When P63/mmc Co(0001) on top of Pm-3m MgAu(110) is calculated with r²SCAN+rVV10, the ideal work of separation is 2.67 J m⁻², the minimum distance across the interface d_min is 2.53 Å and the work function difference (Co minus MgAu) is 0.776 eV.

We ran r²SCAN+rVV10 on R3m BaTiO3(11-20) on top of Fd-3m CoCr2O4(110) and found that its ideal work of separation is 2.72 J m⁻², its minimum distance across the interface d_min is 1.90 Å and its interfacial dipole energy is -1.04 eV.

When C2/m TaSb2(001) on top of Fm-3m Ag(111), coincidence cell 2 is calculated with r²SCAN+rVV10, the ideal work of separation is 2.06 J m⁻², the minimum distance across the interface d_min is 2.74 Å and the work function difference (TaSb2 minus Ag) is -0.670 eV.

We ran r²SCAN+rVV10 on F-43m ZnS(110) on top of Cmc21 Cs2Se3(010) and found that its ideal work of separation is 0.181 J m⁻², its minimum distance across the interface d_min is 3.62 Å and its interfacial dipole energy is 0.780 eV.